DFT results

| Crystal | Space group | Case | Method | Formation energy [eV per atom] |
|---|---|---|---|---|
| SrPdZn | Pnma | without spin polarization | r²SCAN | -0.57 |
| CuZnGaS3 | I-42d | - | HSE06 | -0.81 |